Simulation summary

[r2SCAN] NdCl3O12 (10-11) surface (P63/m), outermost layer O (out of 4 O), subsurface O (out of ClO), O (out of ClO), Cl (out of ClO), O, Cl (out of ClO), 3 O (out of 4 O) and O: surface formation energy = 0.20 J m⁻²
[r2SCAN] Sn2NiCa (001) surface (Cmcm), outermost layer Sn, subsurface CaNi: surface formation energy = 0.79 J m⁻²
[r2SCAN+rVV10] NH4SnSO4F (010) surface (P21/c), outermost layer H, subsurface N: surface formation energy = 0.29 J m⁻²
[r2SCAN+U] MoCuF6 (011) surface (P-1), outermost layer a half-occupied layer of Cu, subsurface F: surface formation energy = 0.50 J m⁻²
[r2SCAN] Ti3CN2 (Immm), (011) surface, ending in half a plane of Ti over N, Ti and C: surface formation energy = 2.75 J m⁻²
[r2SCAN] Li2SnTeO6 (Pnn2), (100) surface, ending in O over 2 O: surface formation energy = 1.09 J m⁻²
[r2SCAN] Ga4Zn3Ca2Ge (112) surface (P-4m2), outermost layer ZnGa, subsurface Ca2ZnGa2Ge: surface formation energy = 0.75 J m⁻²
[r2SCAN] Ba3MnN3 (P63/m), (0001) surface, ending in Ba3MnN3 over Ba3MnN3: surface formation energy = 0.49 J m⁻²
[r2SCAN+rVV10] CuYBaSe3 (010) surface (Cmcm), outermost layer Ba, subsurface 2 Se: surface formation energy = 0.82 J m⁻²
[r2SCAN+rVV10] SnRb2Te5 (100) surface (I4/mcm), outermost layer 2 Te, subsurface Rb2SnTe: surface formation energy = 0.28 J m⁻²
[r2SCAN] MoRuP (Pnma), (001) surface, ending in Mo over P: surface formation energy = 2.54 J m⁻²
[r2SCAN+rVV10] LiGaBr4 (P21/c), (001) surface, ending in Br over Br and Li: surface formation energy = 0.13 J m⁻²
[r2SCAN] Zn7Mo (100) surface (Fm-3m), outermost layer a half-occupied layer of Zn, subsurface MoZn3: surface formation energy = 1.24 J m⁻²
[r2SCAN+rVV10] ZnB2F8 (010) surface (C2/c), outermost layer 2 F, subsurface 2 B (out of B2F4), 4 F (out of B2F4), 2 F and Zn: surface formation energy = 0.16 J m⁻²
[r2SCAN] MgGa2F6 (C2/c), (31-1) surface, ending in F over 2 F: surface formation energy = 0.32 J m⁻²
[r2SCAN] AlN (11-20) surface, outermost layer AlN, subsurface AlN: surface formation energy = 2.51 J m⁻²